Calculated properties

harmonic transition-state theory on rev-vdW-DF2 run on cyclo[CH(O)CHCHCHCH]* + O* → cyclo[CCH(O)CHCHCH]* + OH* on Ru(10-15) (remark: this method missed its lab check on barriers) finished: log10 of the forward rate constant in site⁻¹ s⁻¹ at 200 °C and unit coverages = -1.8, log10 of the forward rate constant in site⁻¹ s⁻¹ at 300 °C and unit coverages = 0.9, log10 of the forward rate constant in site⁻¹ s⁻¹ at 400 °C and unit coverages = 2.7, base-10 logarithm of the per-site reverse rate constant in s⁻¹ at 300 °C and unit coverages = 2.6
harmonic transition-state theory on RPBE//rev-vdW-DF2 run on COH(ads) → OH(ads) + C(ads) on Mo(110) finished: log10 kf(200 °C) in s⁻¹ = 3.5, log10 kf(300 °C) in s⁻¹ = 5.1, log10 kf(400 °C) in s⁻¹ = 6.2, base-10 logarithm of the per-site reverse rate constant in s⁻¹ at 300 °C and unit coverages = -3.8
harmonic transition-state theory on r²SCAN+rVV10//rev-vdW-DF2 run on elementary step SiH4(ad) → SiH3(ad) + H(ad) on acac-modified Rh(111) (ligand density 1.3 nm⁻²), 1.57 nm² cell, acac: acetylacetonate (remark: the same calculation in rev-vdW-DF2 missed its lab check on clean surfaces' barriers; it may split as it lands; the path may rise further; only an estimate, as no saddle converged; the slab's lower magnetic state isn't used; further bonds break past the saddle) finished: log10 kf(200 °C) in s⁻¹ = 12.4, log10 kf(300 °C) in s⁻¹ = 12.4, log10 kf(400 °C) in s⁻¹ = 12.4